At the r²SCAN level, a neutral Mg vacancy (site 1 of 2) in Mg3ZnO4 (Cmmm) (32-atom cell, from the pure elements) (remark: doubtful: it includes the strain energy of another functional's geometry) shows an E_form of 8.69 eV.

According to PBEsol, InGa3Sb4 (P-43m) has a heat of formation of -0.11 eV/atom.

At the PBE level, a MgAgAs-type ScAuSn(110) slab (4.6 Å thick film) shows a mean nearest-neighbor separation of 2.729 Å, an extent of the slab's atomic coordinates along the surface normal of 2.575 Å and a closest atom–atom distance of 2.648 Å.

According to PBEsol, a ferroelectric orthorhombic ZrO2(100) slab (8.0 Å thick film) has an ionization potential (IP) of 7.27 eV.

At the PBE+D3(BJ) level, Hf2ZrSe3Te3 (Cm) shows an a-axis length of 19.78 Å, a unit cell dimension b of 3.796 Å, a lattice parameter c of 6.390 Å, a crystal density of 7.394 g/cm3, a mean nearest-neighbor separation of 2.732 Å and an angle between the a and c axes of the conventional cell of 90.91 degrees.

When undoped SiO2 (amorphous, fused silica) is measured, the band gap is 8.9 eV. According to HSE06, a neutral missing oxygen atom (site 4 of 8) in SiO2 (P1) (24 atoms per supercell) has a calculated maximum gap around the Fermi energy of 6.293 eV and a calculated HOMO-LUMO energy gap ΔE_HL of 6.293 eV.

According to PET-MAD-S 1.6+D3(BJ) (machine-learned potential), Rb2B2SeS5 (P21) has a transverse sound velocity v_t of the polycrystalline aggregate of 1.862 km s⁻¹ and a Debye temperature Θ_D from the average sound velocity of 216.9 K.

At the PBEsol level, a neutral missing rubidium atom in NaCl-type RbH (32-atom cell, H-rich growth conditions) shows an E_form of 2.46 eV.